c-C5H5(a) → c-[CCHCHCHCH](a) + H(a) on NiSi2(111) (Si-terminated) | rev-vdW-DF2 | C-H distance in the transition state (breaking bond) 1.75 Å | magnitude of the transition state's imaginary frequency (rigid slab) 822 cm-1 | net Bader charge on the adsorbate in the transition state -1.61 e | zero-point correction to the forward barrier -0.17 eV
EtSH/Al(111) (clean surface), molecular adsorption, coverage 0.91 nm⁻² | rev-vdW-DF2 (remark: the same calculation in r2SCAN+rVV10 missed its lab check) | adsorption energy (negative if bound) -0.56 eV
interstitial hydrogen in amorphous gallium zinc oxide (Ga:Zn = 2:1), S8 (168-atom structural model) | DD-PBE0 + transition-state theory with r2SCAN prefactors (remark: a learned potential made the glass; the activation energy is too high, to judge by measurements) | log10 of the defect's diffusivity in cm²/s (charge +1, at 100 °C) -18.5 | log10 of the defect's diffusivity in cm²/s (charge +1, at 200 °C) -15.0 | log10 of the defect's diffusivity in cm²/s (charge +1, at 300 °C) -12.7 | log10 of the defect's diffusivity in cm²/s (charge +1, at 400 °C) -11.1
(3-dimethylaminopropyl)dimethylindium adsorbed on bare Cu(111), coverage 1.14 per nm², intact | r2SCAN+rVV10 (remark: partly dissociated, with a bond stretched by over 18%; at best metastable, as a reacted form is lower in r2SCAN+rVV10) | shortest bond from adsorbate In to surface Cu 2.80 Å | shortest bond from adsorbate N to surface Cu 2.20 Å | largest change in In-N bond length on adsorption 3.048 Å | largest change in In-C bond length on adsorption 0.052 Å | largest change in C-H bond length on adsorption 0.021 Å